Simulation summary

r2SCAN on r2SCAN+rVV10 geometries gives a C atom (bonded to 3 H and N, and to Hf of the surface) of intact adsorbed HfCp(NMe2)3 on clean monoclinic HfO₂(1̄11) surface (adsorption density 0.76 nm⁻²) a Bader charge on C in the ground state of 0.29 e, a Bader charge of C with the core hole (hole charge included) of -0.79 e and a Bader electrons gained by the adsorbate upon core-hole creation (overestimates the charge transfer) of 0.17.

PBEsol ΔSCF on r2SCAN geometries predicts that Al on Hf's site next to Al on Zr's site in HfZrO4 in Pc (polar orthorhombic phase, Hf and Zr in alternate (001) planes, charge -2, atom: Al with 6 O at 1.88 to 2.16 Å, part of the defect) (remark: such values missed their lab check, which had only other elements) has an Al 2p binding energy minus that of aluminum substituting for hafnium in charge state -1 of -0.39 eV.

RPA@PBEsol//r2SCAN+rVV10 predicts that MeNH2 adsorbed on bare Ru(0001) (molecular adsorbate, areal density 0.99 nm⁻²) (remark: this method missed its lab check) has an adsorption energy E_ads (negative = exothermic) of -1.25 eV.

r2SCAN-D4//ωB97X-D3(BJ) predicts that the SH⁻ + Mg(SH) fragmentation channel in DEA to gaseous Mg(SH)₂ (remark: not checked against measurements) has a minimum energy thermochemically required for the reaction at 0 K of 1.24 eV.